At the PBE level, triclinic TaNbO<sub>5</sub> (space group #1) (remark: doubtful) shows a mean electron mass of 2.31 electron masses.
At the LDA level, InGa2AlO6 (space group R3) shows a mean electron mass of 0.25 electron masses.
According to revPBE, Al3PAs2 (space group Imm2) (remark: doubtful) has a mean electron mass of 0.32 electron masses.
According to PBE, monoclinic ZrO<sub>2</sub> (space group #14) (ε<sub>biax</sub> = +1.6% in the (100) plane, all other strains zero) has a mean electron mass of 1.60 electron masses.
At the LDA level, OsSbS (space group P21/c) (+3% uniaxial strain along [100]) shows a mean electron mass of 0.71 electron masses.
At the GFN1-xTB (tight binding) level, tetragonal ordered Sn<sub>0.1</sub>Si<sub>0.4</sub>Ge<sub>0.5</sub> (space group #119) (remark: doubtful: the gap is so narrow that the bands may be inverted) shows a mean electron mass of 0.24 electron masses.
At the SCAN level, monoclinic HfGeSi<sub>2</sub>O<sub>8</sub> (space group #10) shows a mean electron mass of 0.61 electron masses.
According to GLLB-SC, trigonal ordered Hf<sub>0.5</sub>Zr<sub>0.5</sub>S<sub>2</sub> (space group #164) (-1.6% uniaxial strain parallel to [1-100]) has a mean electron mass of 0.60 electron masses.
According to PBE, trigonal ordered In<sub>0.25</sub>Al<sub>0.75</sub>P (space group #156) (ε<sub>biax</sub> = +1% in the (11-20) plane) has a mean electron mass of 0.42 electron masses.
At the TPSS level, ZnGeO3 (space group R3c) (on the lattice of ZnSnO3) shows a mean electron mass of 0.13 electron masses.
At the r2SCAN level, monoclinic GaAlInP<sub>3</sub> (space group #8) shows a mean electron mass of 0.28 electron masses.
According to GLLB-SC, tetragonal Zn<sub>3</sub>S<sub>2</sub>Se (space group #119) (ε<sub>biax</sub> = -1.5% in the (001) plane, all other strains zero) has a mean electron mass of 0.17 electron masses.
At the LDA level, monoclinic Ca<sub>3</sub>SO<sub>6</sub> (space group #11) shows a mean electron mass of 0.55 electron masses.
At the PBE level, ZnRh<sub>2</sub>O<sub>4</sub> spinel shows a mean electron mass of 0.51 electron masses.
According to PBEsol, monoclinic ScInAlN<sub>3</sub> (space group #8) (ε<sub>biax</sub> = -1.2% in the (001) plane) has a mean electron mass of 0.45 electron masses.
At the r2SCAN+rVV10 level, tetragonal SrMgS<sub>2</sub> (space group #123) (same cell size and shape as SrMgSe<sub>2</sub>) shows a mean electron mass of 0.21 electron masses.
At the PBE level, tetragonal Sr<sub>2</sub>BiNbO<sub>6</sub> (space group #87) shows a mean electron mass of 0.58 electron masses.
At the GFN1-xTB (tight binding) level, trigonal SnSi<sub>5</sub>C<sub>6</sub> (space group #156) (ε<sub>biax</sub> = +0.75% in the (0001) plane) shows a mean electron mass of 0.82 electron masses.
At the PBE level, monoclinic ordered In<sub>0.25</sub>Ga<sub>0.75</sub>N (space group #6) (+2% uniaxial strain parallel to [010]) shows a mean electron mass of 0.10 electron masses.
According to PBE, cubic SrCl<sub>2</sub> has a mean electron mass of 0.39 electron masses.
At the r2SCAN level, ScGe2SbTe5 (space group P3m1) (-1.5% biaxial strain in the (0001) plane) shows a mean electron mass of 0.17 electron masses.
At the LDA+U level, rhombohedral Bi<sub>2</sub>FeAlO<sub>6</sub> (space group #146) (+3% [0001] uniaxial strain, lateral dimensions fixed) shows a mean electron mass of 3.11 electron masses.
According to PBE, BaPbZrSnO6 (space group Pmm2) has a mean electron mass of 0.42 electron masses.
According to PBEsol, AlB2P2As (space group I-4m2) (remark: doubtful) has a mean electron mass of 0.38 electron masses.
According to rSCAN, rhombohedral ScY<sub>2</sub>InO<sub>6</sub> (space group #146) has a mean electron mass of 0.49 electron masses.
At the PBEsol level, tetragonal Ba<sub>2</sub>TiSnO<sub>6</sub> (space group #123) (+4.5% [110] uniaxial strain, lateral dimensions fixed) shows a mean electron mass of 0.29 electron masses.
At the r2SCAN level, monoclinic TiGeSiO<sub>6</sub> (space group #3) (-3% uniaxial strain parallel to [010]) (remark: doubtful) shows a mean electron mass of 3.16 electron masses.
According to rVV10, tetragonal YSc<sub>2</sub>InN<sub>4</sub> (space group #119) has a mean electron mass of 0.30 electron masses.
According to PBE, trigonal Ga<sub>2</sub>AlN<sub>3</sub> (space group #156) (ε<sub>biax</sub> = +2% in the (0001) plane) has a mean electron mass of 0.18 electron masses.
According to PBEsol, orthorhombic Zn<sub>3</sub>STe<sub>2</sub> (space group #21) has a mean electron mass of 0.11 electron masses.
At the LDA (VWN) level, a nanosheet of ordered ZrS<sub>1.5</sub>Se<sub>0.5</sub> (both in-plane lattice constants changed by +0.8%) (remark: doubtful) shows a mean electron mass of 1.73 electron masses.
According to LDA, monoclinic Ga<sub>3</sub>PAs<sub>2</sub> (space group #9) has a mean electron mass of 0.05 electron masses.